atomic oxygen on the bare Ru(10-10) surface, coverage 1.09 per nm² by r²SCAN+rVV10 → net Bader charge on the adsorbate -0.89 e, work function change on adsorption 0.14 eV, magnitude of the adsorbate's Hirshfeld spin moment 0.00 μB
amorphous InGaZnO4 generated with a cooling rate of 270 K/ps, O atom (bonded to 1 In and 3 Zn; 3.82 Å from the defect) at interstitial H (charge -1; as H on metal; nearest metals Ga at 1.8 Å, Zn at 1.8 Å, Zn at 2.0 Å, Ga at 2.7 Å and In at 3.5 Å) by HSE06 on r²SCAN geometries (remark: such values missed their lab check; a learned potential made the glass; usually not the lowest form at this charge) → quadrupole coupling C_Q of ¹⁷O -4.99 MHz
gaseous HfCl4(SMe2), name: tetrachloro(dimethyl sulfide)hafnium by ωB97M-V without VV10//ωB97X-D3(BJ) → dipole moment 5.59 D
gaseous TiCl3(OSiH3)⁺, doublet, cation of: trichloro(siloxo)titanium by ωB97X-D3(BJ) (remark: the ion is at best metastable) → Hirshfeld charge on the Ti atom 0.65 e, least positive Hirshfeld charge on one Cl atom -0.01 e, most positive Hirshfeld charge on one Cl atom 0.13 e, Hirshfeld charge on the siloxo ligand 0.09 e, Hirshfeld spin population on the Ti atom -0.01, lowest Hirshfeld spin population on one Cl atom 0.01
silicon, selenium substitutional next to an aluminum substitutional, charge +1, atom: Si with 3 Si at 2.35 to 2.36 Å and 1 Se at 2.48 Å, 2.5 Å from the defect by HSE06 ΔSCF on r²SCAN geometries (remark: such values missed their lab check; one k-point can split like atoms by about 0.3 eV; the frozen core may make Si's shifts 10 to 20% too large) → core-level Si 2p binding-energy shift (relative to the perfect crystal) 1.26 eV
amorphous Si3N4 surface with 4.3 NH2 nm⁻² and 4.3 NH nm⁻², reaction N-H* + Ru(cymene)(chd) → N-Ru(cymene)(chd·H)* (Ru(cymene)(chd) = (1,3-cyclohexadiene)(p-cymene)ruthenium) at a full inhibitor layer of acetic acid (bound by AcOH + NH2* → C2H3O2* + NH3; 4.3 per nm²), less one molecule per cell,, 1.16 nm² cell, gas at 10 Pa by transition-state theory on rev-vdW-DF2//r²SCAN+rVV10 (remark: not checked against measurements; a spectator ligand has slipped on or left its metal; an unconfirmed saddle; its edge-sharing tetrahedra may be unusually reactive; one patch of a glass that a learned potential made; the product can fall back, so it assumes a further step that takes 1 s; the slab has a lower form; with estimated vibrations) → log10 of the net rate per site in s⁻¹, ignoring competing reactions (150 °C) -21.6, log10 of the net rate per site in s⁻¹, ignoring competing reactions (250 °C) -20.3, log10 of the net rate per site in s⁻¹, ignoring competing reactions (350 °C) -19.4
iridium monosilicide in Pnma, C bound to the Ir vacancy, C next to 3 Si and 1 Ir by RPBE on rescaled r²SCAN geometries (remark: not checked against measurements) → binding energy of interstitial C to the vacancy (positive if they attract, without zero-point energy) 0.46 eV, binding energy of interstitial C to the vacancy (positive if they attract, with zero-point energy from r2SCAN) 0.45 eV
SiMe3(OMe) adsorbed on dried amorphous SiO2, with strained, exposed Si and 1.4 free OH per nm², coverage 0.69 per nm², intact by HSE06-D3//r²SCAN+rVV10 (remark: the same calculation in r2SCAN+rVV10 missed its lab check; one small patch, and a learned potential made the glass; the surface is metastable, as it has a lower form) → adsorption energy (negative if bound) -1.53 eV
scission of chemisorbed SiI2OH into adsorbed SiI2 and adsorbed OH on CsCl-type RuSi(110) with Ru/Si termination by RPBE//rev-vdW-DF2 (remark: the top lies below the separated reactants or products) → activation barrier from the adsorbed reactant 1.09 eV
the aqueous cleavage of the Si-Ge bond of SiH2(OH)-Ge(GeH3)3 (a cluster model of SiGe) by water, 3 further explicit waters, in pure water, direct path with no adduct by ωB97M-V/C-PCM//B3LYP-D4 (remark: this method missed its lab check; ωB97M-V's barriers for Ge and SiGe are far above those from measured etch rates) → Gibbs energy barrier at 25 °C (largest rise from the reactants or any minimum reached first) 60.9 kJ/mol, log10 of the Eyring rate per bond in s⁻¹ (25 °C, in pure water) 2.1
reaction TiCpCl3* → TiCl3* + (Cp)* on Si-terminated C54-TiSi2(111) precovered with 8.8 Cl per nm², 1.36 nm² cell by harmonic transition-state theory on rev-vdW-DF2 (remark: this method missed its lab check on clean surfaces' barriers; the surface itself rearranges; counts from the reactant's rearranged layer; the top may be too high, as its layer is in a higher form than the reactant's; the search may have missed a lower arrangement of the layer; may include a further rebuilding of the surface; a lower path may have been missed; only an estimate, as no saddle converged; may be too fast, as any rise to the separated fragments isn't counted) → log10 of the reaction probability per collision from the gas (300 °C, if the layer doesn't block it) -31.5
amorphous Na2Si2O5 with one added Ag atom, charge -1, Fermi level at mid-gap, mean over cells' lowest sites by r²SCAN+rVV10 on r²SCAN geometries (remark: not checked against measurements; a learned potential made the glass) → solution energy (against bulk Ag) 3.65 eV, solution energy (against a free Ag atom) 0.48 eV
NbSi2 in P6222, Pt on Si's site by r²SCAN + defect scattering theory (remark: not checked against measurements) → residual resistivity in the dilute limit (averaged over directions) 67.5 μΩ cm per at.%, residual resistivity in the dilute limit (along a) 75.4 μΩ cm per at.%, residual resistivity in the dilute limit (along c) 51.7 μΩ cm per at.%
isolated system of one neutral cobalt atom and one neutral palladium atom, lowest electronic state found, relative to the separate atoms by scalar-relativistic Hartree-Fock (remark: not checked against measurements) → interaction energy (1.3 Å apart) 34.47 eV, interaction energy (1.4 Å apart) 23.14 eV, interaction energy (1.5 Å apart) 15.16 eV, interaction energy (1.6 Å apart) 9.755 eV, interaction energy (1.8 Å apart) 3.631 eV, interaction energy (2 Å apart) 1.024 eV
gallium(III) phosphide, lanthanum incorporated on the gallium sublattice, neutral, 1e20 defects/cm³ by r²SCAN + T-matrix and Boltzmann transport (remark: this method missed its lab check; rough, as an atom is too loosely held to be harmonic) → lattice thermal conductivity at 200 K 36.3 W/(m K), lattice thermal conductivity at 400 K 23.2 W/(m K), lattice thermal conductivity at 600 K 17.6 W/(m K)
aqueous hydrolysis of the silicon model compound Si(SiH3)F2-SiH3 at the Si-Si bond, 3 further explicit waters, in pure water, associative path by ωB97M-V/SMD//B3LYP-D4 (remark: this method missed its lab check) → electronic energy of the reactant complex relative to the separated reactants -31.0 kJ/mol, electronic energy of the first transition state relative to the separated reactants (Si-O forms and 2 H transfers) 3.4 kJ/mol, electronic energy of the first intermediate relative to the separated reactants (adduct) -25.4 kJ/mol, electronic energy of the second transition state relative to the separated reactants (Si-Si breaks) 33.1 kJ/mol, electronic energy of the second intermediate relative to the separated reactants (with the bond broken and a new group on the center) 29.1 kJ/mol, electronic energy of the third transition state relative to the separated reactants (3 H transfers) 35.2 kJ/mol
thermal atomic layer deposition of TaSi2 on the Si-terminated TaSi2(10-12) surface using TaCp(CO)4 followed by SiH2Cl2, doses: 10 Pa for 2 s then 100 Pa for 10 s, with 5 s purges by a mean-field microkinetic model on RPBE//rev-vdW-DF2 (worse than guessing on published processes) (remark: this model missed its lab check; the model has no sink for the precursor's carbon, so any that stays limits growth; some by-products' volatility is assumed; saturation is unsure, as dense layers rebuild the surface; no growth of TaSi2; that may be false, as this functional puts deposition too far uphill) → net Si growth per cycle (400 °C) 0.00 atoms/nm², net Ta growth per cycle (400 °C) 0.00 atoms/nm²
gas-phase dissociation P(OEt)2 → P(OEt) + OEt by ωB97M-V//ωB97X-D3(BJ) (remark: not checked against measurements; a structure keeps a stray imaginary mode) → bond dissociation energy at 0 K 3.59 eV
isolated system of one neutral magnesium atom and one neutral gold atom, lowest electronic state found, classical scattering by the repulsive part of the potential, by centre-of-mass energy by scalar-relativistic ωB97M-V (remark: not checked against measurements) → momentum-transfer cross section (at 100 eV) 3.95 Å², momentum-transfer cross section (at 300 eV) 2.39 Å², momentum-transfer cross section (at 1000 eV) 1.23 Å², momentum-transfer cross section (at 3000 eV) 0.616 Å²
aqueous cleavage of the Hf-O bond of Hf(OH)3-OZr(OH)3 (a cluster model of doped or mixed HfO2) by HF2⁻, 3 further explicit waters, etchant at 1 mol/L, a path on which the metal first binds the new group by ωB97M-V/C-PCM//B3LYP-D4 (remark: this method missed its lab check; includes the metal's uptake of water; the metal may hold too few waters; forms with a further bridge, which can be much lower, were left out) → Gibbs energy of the reactant complex relative to the separated reactants (25 °C) -100.6 kJ/mol, Gibbs energy of the first transition state relative to the separated reactants (Hf-F forms, 25 °C) -91.5 kJ/mol, Gibbs energy of the first intermediate relative to the separated reactants (with the bond whole and a new group other than water on the metal, 25 °C) -142.7 kJ/mol, Gibbs energy of the second transition state relative to the separated reactants (Hf-F forms and H transfer, 25 °C) -105.6 kJ/mol, Gibbs energy of the second intermediate relative to the separated reactants (with the bond whole and a new group other than water on the metal, 25 °C) -187.6 kJ/mol, Gibbs energy of the third transition state relative to the separated reactants (2 H transfers, 25 °C) -150.9 kJ/mol
gaseous GaMe3(NHMe2), name: (dimethylamine)trimethylgallium by ωB97X-D3(BJ) → Hirshfeld charge on the Ga atom 0.38 e, Hirshfeld charge on each methyl ligand -0.22 e, Hirshfeld charge on the dimethylamine ligand 0.29 e
the aqueous cleavage of the Si-Br bond of Si(SiH3)3-Br (a cluster model of silicon after a halogen's etch) by water (helped by F⁻), 3 further explicit waters, etchant at 1 mol/L, associative path by r²SCAN-D4/SMD//B3LYP-D4 (remark: this method missed its lab check) → Gibbs energy of the reactant complex relative to the separated reactants (25 °C) 31.2 kJ/mol, Gibbs energy of the intermediate relative to the separated reactants (adduct, 25 °C) 9.6 kJ/mol, Gibbs energy of the product complex relative to the separated reactants (25 °C) -31.7 kJ/mol
the reaction AlCpCl* → AlCl* + (Cp)* on Al/Rh-terminated RhAl(110) by rev-vdW-DF2 (remark: this method missed its lab check) → activation barrier from the adsorbed reactant 0.29 eV
ferroelectric Pca2_1 Hf0.5Zr0.5O2(111) film sandwiched between Ru(0001) electrodes under short-circuit conditions, 6 cation planes thick, ordered alloy, hcp Ru strained to fit the film, abrupt single-domain model, polarization counted from cubic fluorite, with 1/2 H added for each outermost cation at its top interface, polarized away from the top interface, planes counted from the interface that the polarization points away from by r²SCAN+rVV10 (remark: not checked against measurements) → mean cation Bader charge in cation plane 1 2.60 e, mean cation Bader charge in cation plane 2 2.67 e, mean cation Bader charge in cation plane 3 2.67 e, mean cation Bader charge in cation plane 4 2.67 e, mean cation Bader charge in cation plane 5 2.67 e, mean cation Bader charge in cation plane 6 2.52 e
freestanding (100)-oriented tetragonal ZrO2 (P42/nmc) thin film with a thickness of 8 cation layers, indexed on a 3.6 × 3.6 × 5.2 Å cell, at +3% biaxial strain, bare by HSE06 on r²SCAN+rVV10 geometries (remark: not checked against measurements; the film left that phase as it relaxed, and what it became depends on the search) → excess energy per surface area (mean of both faces, relative to the equally strained crystal) 1.149 J/m², energy relative to the bulk monoclinic (P21/c) phase without strain 502.5 meV per cation, magnitude of the difference between its faces' vacuum levels 0.00 eV
scandium-doped Hf0.5Zr0.5O2 in the polar Pca2_1 phase, Sc on 6.25% of cation sites with compensating V_O on 1.56% of O sites, clamped to the polar phase's (111) plane at +3% biaxial strain, in its own lowest orientation, one quasi-random Hf15Zr15Sc2O63 cell by r2SCAN (remark: not checked against measurements) → energy relative to the polar Pca21 film 0.0 meV per formula unit
C_N in a stack of (010)-oriented m-ZrO2 between (001)-oriented TiN electrodes with an O excess of 5.5 nm⁻², in the electrode's outer plane at interface 1, at a site bonded to 5 Ti, 9.2×10¹³ per cm² by r2SCAN (remark: one site in one model; only its sign was checked against measurements) → shift of the electron barrier (positive if the effective work function rises) 0.06 eV
the gas-phase dissociation Si(OH)(OtBu)3⁺ → Si(OtBu)3⁺ + OH by ωB97M-V//ωB97X-D3(BJ) (remark: not checked against measurements) → dissociation energy at 0 K 2.22 eV
gas-phase ion-pair formation e⁻ + GeH3(SMe) → GeH3⁺ + SMe⁻ + e⁻ by CCSD(T)//ωB97X-D3(BJ) (remark: not checked against measurements) → thermochemical threshold energy at 0 K 9.32 eV
fcc Cu(111)/CsCl-type OsAl(110) interface, listed from the bottom up, matched at 12:5 surface cells, strained by up to 1.7%, each crystal's close-packed rows turned from the last one's by 5° by r2SCAN (remark: an idealized interface) → net Bader charge per area of the lower Cu -1.6 e/nm², net Bader charge per area of the upper OsAl 1.6 e/nm²
3-monolayer-thick MoSe2 film stacked AbA/BcB/CbC from bottom to top, sites lettered from the bottom, anions in capitals by rev-vdW-DF2 (remark: not checked against measurements) → spacing between the facing atomic planes of layers 1 and 2 (from the bottom) 3.158 Å, spacing between the facing atomic planes of layers 2 and 3 (from the bottom) 3.165 Å
gas-phase dissociative ionization e⁻ + AlHMe2 → AlMe2 + H⁺ + 2 e⁻ by ωB97M-V//ωB97X-D3(BJ) (remark: not checked against measurements) → thermochemical threshold energy at 0 K 17.14 eV